BaInGe (space group P3m1, trigonal) was studied in DFT (r2SCAN), where its number of 5p electrons per barium atom in filled states equals 6.0, its Ba 5p-band center vs. EF (occupied states) equals -13.94 eV, its number of 5s electrons per indium atom in filled states equals 1.2, its In 5s-band center vs. EF (occupied states) equals -5.82 eV, its number of 5p electrons per indium atom in filled states equals 2.4 and its In 5p-band center vs. EF (occupied states) equals -2.71 eV.

Within DFT (r2SCAN), the 99Ru Mössbauer spectrum of CaYRu2Si2 (space group P4mm, tetragonal) is found to have a Ru isomer shift relative to Ru metal of -0.30 mm/s, a Ru quadrupole coupling constant of 0.67 mm/s, a principal EFG component Vzz at the Ru site of 8.61 ×10²¹ V/m² and a Ru-site field-gradient asymmetry parameter of 0.13.

Cs2Sc2ZrSe6 (space group C2/m, monoclinic) was studied in hybrid DFT (HSE06), where its calculated smallest valence-to-conduction band separation at the same k-point equals 2.56 eV, its calculated fundamental gap including spin–orbit effects equals 1.71 eV and its calculated smallest same-k valence-to-conduction gap with SOC equals 2.38 eV.

CaAuIn (space group P6_3/mmc, hexagonal) was studied in DFT (r2SCAN), where its resistivity–mean free path product along the worst axis equals 15.8 ×10⁻¹⁶ Ω m².

La3In4 (space group Immm, orthorhombic) was studied in DFT (r2SCAN), where its magnetization M equals 0.1 Bohr magnetons per atom.

Na2BaNp2O7 (space group I4/mmm, tetragonal) was studied in r2SCAN+U, where its energy above the convex hull equals 50 meV/atom and its mass per unit volume equals 6.81 g/cm3.

Y2Mo3O12 (yttrium molybdate) (space group Pba2, orthorhombic) was studied in DFT (r2SCAN), where its shortest Mo–O bond length equals 1.75 Å and its shortest Y–O bond length equals 2.23 Å.

Within DFT (r2SCAN), Ba8ZnGa2 (space group C2/m, monoclinic) is found to have an E_form of -0.2 eV atom⁻¹.